orthorhombic Zr2Ni2Sn (space group Cmmm) by r²SCAN => states at Fermi level with spin-orbit coupling 0.54 per eV per atom
MgIn6Bi2 (space group C2/c) by r2SCAN+rVV10 => states at Fermi level with spin-orbit coupling 0.43 per eV per atom
hexagonal Zr6CoSn2 (space group P-62m) by r²SCAN => states at Fermi level with spin-orbit coupling 0.91 per eV per atom
tetragonal HfTaGa6 (space group P4/mmm) by r²SCAN => states at Fermi level with spin-orbit coupling 0.15 per eV per atom
tetragonal Pt6GaAl (space group P4/mmm) by r²SCAN => states at Fermi level with spin-orbit coupling 0.66 per eV per atom
tetragonal Fe3Ir2Pt (space group P4/mmm) by r²SCAN => states at Fermi level with spin-orbit coupling 0.56 per eV per atom, cohesive energy with spin-orbit coupling 5.54 eV/atom
tetragonal La2Ir4ZnSn3 (space group P-4m2) by r²SCAN => states at Fermi level with spin-orbit coupling 0.65 per eV per atom
rhombohedral YHfZn17 (space group R3m) by r²SCAN => states at Fermi level with spin-orbit coupling 0.18 per eV per atom, cohesive energy with spin-orbit coupling 2.05 eV/atom